1. NaLi₄Sc₆Cr₃O₆(CO₃)₁₀ in P3̄, No. 147: r2SCAN density 3.15 g/cm³, energy above competing phases 17 meV/atom, cohesive energy 6.00 eV/atom
2. Na2Mg(SO3)2·2H2O in P-1: HSE06 calculated band gap 6.6 eV
3. Fe₈CoRuRh₆ in Pm3̄m, No. 221: r2SCAN net magnetic moment 2.3 μB per atom
4. Zn2SiO4 in Fd-3m, (211) surface: r2SCAN surface energy 1.2 J/m²
5. Ba₄As₂Te in P4̄, No. 81: r2SCAN+rVV10 shear modulus 20 GPa, Young's modulus 50 GPa
6. Pd7B3 in P63mc, (11-20) surface: r2SCAN surface energy 1.6 J/m²
7. MoAlCN in P6₃mc, No. 186: r2SCAN formation energy -0.6 eV per atom
8. YInTeSe in R3m: rev-vdW-DF2 net magnetic moment 0.0 μB per atom
9. Cu₃NiO₆ in R3, No. 146: r2SCAN+U largest atomic moment 1.07 μB, magnetisation 0.13 T, size of the spin polarisation at Fermi level 100 %
10. Ba₃YInSb₄ in P2₁/c, No. 14: r2SCAN net magnetic moment 0.0 μB per atom
11. Tb₂Er₂Fe₂NiCuC₄ in P4̄m2, No. 115: r2SCAN bulk modulus 130 GPa
12. Y₂VO₅ in C2/c, No. 15: r2SCAN+U formation energy -3.4 eV per atom